Computed values

pair of neutral Tl and Pb atoms in vacuum, collision treated classically, repulsive wall only, lowest state found, as a function of relative translational energy by scalar-relativistic PBE0 (remark: not checked against measurements) -> MTCS at 100 eV 6.33 Å², MTCS at 300 eV 4.25 Å², MTCS at 1000 eV 2.52 Å², MTCS at 3000 eV 1.44 Å²
pair of neutral Al and Ir atoms in vacuum, collision treated classically, repulsive wall only, lowest state found, as a function of relative translational energy by scalar-relativistic ωB97M-V (remark: not checked against measurements) -> MTCS at 100 eV 3.84 Å², MTCS at 300 eV 2.38 Å², MTCS at 1000 eV 1.24 Å², MTCS at 3000 eV 0.629 Å²